DFT results

Formula & Symmetry & Case & Functional & Remark & Result \\
\hline
AlSb & F-43m & tensile axis ∥ [110], all other σ_ij = 0 & DFT (r2SCAN) & - & volume change at 15% tensile strain 6.1 %; volume change at 17.5% tensile strain 6.7 %; volume change at 20% tensile strain 7.2 %; volume change at 22.5% tensile strain 6.9 %; volume change at 25% tensile strain 5.9 %; volume change at 27.5% tensile strain 4.3 % \\
ZnO & P6_3mc & wurtzite-type, pure shear stress on (0001) along [1-100] added to a fixed isotropic tension of 2 GPa, cell otherwise relaxed, stress and strain taken from the prestressed state & DFT (r2SCAN) & - & change in volume when sheared to 1.4% strain 0.0 %; change in volume when sheared to 3.5% strain -0.1 %; change in volume when sheared to 7% strain -0.2 %; change in volume when sheared to 10.5% strain -0.5 %; change in volume when sheared to 14% strain -0.9 %; change in volume when sheared to 17.5% strain -1.4 % \\
V & Im-3m & tensile axis ∥ [111], all other σ_ij = 0 & DFT (r2SCAN) & - & volume change at 7.5% tensile strain 0.6 %; volume change at 10% tensile strain 1.0 %; volume change at 12.5% tensile strain 1.8 %; volume change at 15% tensile strain 2.8 %; volume change at 17.5% tensile strain 3.9 %; volume change at 20% tensile strain 5.1 % \\
W & Im-3m & ordered alloy formed by replacing 1 out of every 16 W atoms with Zn, W15Zn (Pm-3m), neutral cell, [100] uniaxial tension with lateral and shear stresses relaxed & DFT (r2SCAN) & - & volume change at 1% tensile strain 0.4 %; volume change at 2.5% tensile strain 1.0 %; volume change at 5% tensile strain 2.1 %; volume change at 7.5% tensile strain 2.9 %; volume change at 10% tensile strain 3.5 %; volume change at 12.5% tensile strain 3.9 % \\
GeTe & R3m & polar rhombohedral structure, in tension along [2-1-10], other stresses relaxed & DFT (r2SCAN) & - & volume change at 1% tensile strain 0.3 %; volume change at 2.5% tensile strain 0.9 % \\
Ge & Fd-3m & ordered alloy formed by replacing 1 out of every 8 Ge atoms with Sn, Ge7Sn (P-43m), uncharged cell, pure shear stress on (111) along [11-2], other stresses zero & DFT (r2SCAN) & - & change in volume when sheared to 1.4% strain 0.0 %; change in volume when sheared to 3.5% strain 0.0 %; change in volume when sheared to 7% strain 0.0 %; change in volume when sheared to 10.5% strain 0.0 %; change in volume when sheared to 14% strain -0.1 %; change in volume when sheared to 17.5% strain -0.3 % \\
AlRh & Pm-3m & tensile axis ∥ [100], all other σ_ij = 0 & DFT (r2SCAN) & - & volume change at 15% tensile strain 4.6 %; volume change at 17.5% tensile strain 5.5 %; volume change at 20% tensile strain 6.4 %; volume change at 22.5% tensile strain 7.4 %; volume change at 25% tensile strain 8.2 % \\
SiC & F-43m & under [111] uniaxial compressive stress & DFT (r2SCAN) & - & volumetric strain (expansion positive) under 0.8% compressive strain -0.7 %; volumetric strain (expansion positive) under 2% compressive strain -1.6 %; volumetric strain (expansion positive) under 4% compressive strain -3.2 %; volumetric strain (expansion positive) under 6% compressive strain -4.8 %; volumetric strain (expansion positive) under 8% compressive strain -6.2 %; volumetric strain (expansion positive) under 10% compressive strain -7.6 % \\
CdS & P63mc & wurtzite structure, in shear on (0001) along [1-100], other stresses relaxed & DFT (r2SCAN) & - & change in volume when sheared to 1.4% strain 0.0 %; change in volume when sheared to 3.5% strain -0.1 %; change in volume when sheared to 7% strain -0.2 %; change in volume when sheared to 10.5% strain -0.5 %; change in volume when sheared to 14% strain -0.9 %; change in volume when sheared to 17.5% strain -1.5 % \\
RuSi & Pm-3m & in biaxial tension in (111), equal strains in the plane, free along its normal & DFT (r2SCAN) & past the first instability in r2SCAN & volume strain ε_V at 6% in-plane biaxial strain 7.1 %; volume strain ε_V at 8% in-plane biaxial strain 10.3 %; volume strain ε_V at 10% in-plane biaxial strain 13.6 %; volume strain ε_V at 12% in-plane biaxial strain 17.1 %; volume strain ε_V at 14% in-plane biaxial strain 20.8 %; volume strain ε_V at 16% in-plane biaxial strain 24.6 % \\
NiSi & Pnma & structure type MnP, lattice parameters b < a < c, loaded normal to (010) under uniaxial strain conditions, zero lateral strain & DFT (r2SCAN) & past the first instability in r2SCAN & volume change at 33% tensile strain 33.0 %; volume change at 33.8% tensile strain 33.8 %; volume change at 34.5% tensile strain 34.5 %; volume change at 36% tensile strain 36.0 %; volume change at 36.8% tensile strain 36.7 %; volume change at 37.1% tensile strain 37.1 % \\
CdTe & F-43m & (111)[-1-12] shear loading, all other σ_ij = 0 & DFT (r2SCAN) & past the first instability in r2SCAN & change in volume when sheared to 28% strain -2.0 %; change in volume when sheared to 31.5% strain -2.5 %; change in volume when sheared to 35% strain -2.8 %; change in volume when sheared to 38.5% strain -3.0 %; change in volume when sheared to 40.2% strain -2.9 %; change in volume when sheared to 42% strain -2.4 % \\